{"compound": "an isolated pair of neutral V and Cd atoms", "system": "lowest electronic state found, head-on collision, by centre-of-mass energy", "method": "scalar-relativistic PBE0", "remark": "not checked against measurements", "r_min(E = 1000 eV) [angstrom]": 0.604, "r_min(E = 3000 eV) [angstrom]": 0.4197}
{"compound": "diamond-cubic germanium", "system": "Pt at a substitutional site, neutral charge state", "method": "DFT-r2SCAN", "remark": "rough, as its electronic state depends on the k-points", "distance of the platinum atom from its nominal lattice position [angstrom]": 0.13}
{"compound": "a-InGaZnO (In:Ga:Zn = 3:1:1)", "system": "O atom (neighbours In at 2.07 Å (which has 4 O), In at 2.13 Å (4 O), In at 2.40 Å (6 O); 2.1 Å from the defect) at an O vacancy (charge +1; the missing O was bonded to 4 In; nearest metals In at 1.9 Å, In at 2.1 Å, In at 2.3 Å, In at 2.8 Å and Zn at 3.8 Å)", "method": "LAK on r²SCAN geometries", "remark": "a learned potential made the glass; the structure isn't a minimum in HSE06; this form is never the stable one in HSE06", "local s spin magnetization inside the PAW sphere [electrons]": 0.006, "on-site p spin magnetisation within the PAW radius [electrons]": 0.076}
{"compound": "clean β-Si3N4(0001) surface", "system": "etch step CH3F(g) → CH3 (on 1 N) + F (on 1 Si) (CH3F breaking its C-F bond), cell area 1.50 nm²", "method": "transition-state theory on RPBE//r²SCAN+rVV10", "remark": "not checked against measurements; a lower path may exist; the surface is metastable, as it has a lower form", "log10 of the forward rate per vacant site (s⁻¹) from the gas at a reactant partial pressure of 1 Torr and 250 °C": -0.8, "log10 of the forward rate per vacant site (s⁻¹) from the gas at a reactant partial pressure of 1 Torr and 600 °C": 0.5, "log10 of the elementary-step rate constant in s⁻¹ from the adsorbed state at T = 25 °C": 2.3, "log10 of the elementary-step rate constant in s⁻¹ from the adsorbed state at T = 250 °C": 6.7, "log10 of the elementary-step rate constant in s⁻¹ from the adsorbed state at T = 600 °C": 9.1}
{"compound": "a-InGaZnO (In:Ga:Zn = 1:1:2)", "system": "Zn atom (bonded to 4 O; 3.91 Å from the defect) at an O vacancy holding one H (charge +1; as H on metal; the missing O was bonded to 1 In, 1 Ga and 2 Zn; nearest metals Zn at 1.9 Å, Ga at 1.9 Å, In at 2.2 Å, Zn at 2.4 Å and In at 3.4 Å)", "method": "DFT-r2SCAN", "remark": "such values missed their lab check; a learned potential made the glass", "⁶⁷Zn quadrupolar coupling constant C_Q [MHz]": 17.4, "asymmetry parameter η of the electric field gradient tensor": 0.66}
{"compound": "unpassivated silicon (100) in the p(2×2) tilted-dimer structure", "system": "intact adsorbed SiF2, areal coverage of 0.85 per square nanometer", "method": "r²SCAN on r²SCAN+rVV10 geometries", "change in the vacuum energy level from the adsorbate-free to the adsorbate-covered surface [eV]": 0.20}
{"compound": "indium gallium zinc oxide", "space_group": "P2/m, no. 10", "system": "Hf atom occupying an In lattice site neighboring a Li atom occupying a Zn lattice site, ordered Ga/Zn rows, defect charge 0, site: In, nearest neighbors: 6 × O at 2.17–2.23 Å", "method": "DFT-r2SCAN", "remark": "such values missed their lab check", "O 1s initial-state CLS (binding-energy scale, perfect-crystal reference) of one atom at a distance of 1.2 Å from the defect centre [eV]": -0.47, "O 1s initial-state CLS (binding-energy scale, perfect-crystal reference) of one atom at a distance of 1.4 Å from the defect centre [eV]": -0.39, "initial-state chemical shift of the O 1s binding energy with respect to the defect-free host, averaged over 2 atoms located 2.7 Å from the center of the defect [eV]": -0.10, "initial-state chemical shift of the oxygen 1s binding energy, referenced to the perfect host, for the atom with the 3rd highest value among 3 distinct kinds located 3.0 Å from the centre of the defect [eV]": -0.61, "initial-state ΔEB(O 1s) w.r.t. perfect crystal (one atom at r = 3.0 Å from defect center, 2nd highest value of 3 site types at this r) [eV]": -0.55, "initial-state O 1s ΔBE referenced to the defect-free host (1 atom, distance to defect center 3.0 Å, algebraic maximum over 3 nonequivalent sites at that distance) [eV]": -0.11}
{"compound": "La3Pd4Si4", "space_group": "Immm", "system": "r2SCAN structure, axes a < b < c", "method": "DFT-HSE06", "resistivity–mean free path product for transport along a, constant-λ approximation [×10⁻¹⁶ Ω m²]": 12.5, "b-axis ρ₀λ figure of merit in the constant-mean-free-path approximation [×10⁻¹⁶ Ω m²]": 16.2, "ρλ along the c axis at constant λ [×10⁻¹⁶ Ω m²]": 28.8, "resistivity scaling figure of merit ρλ (constant-λ approximation, from orientation-averaged σ) [×10⁻¹⁶ Ω m²]": 17.0}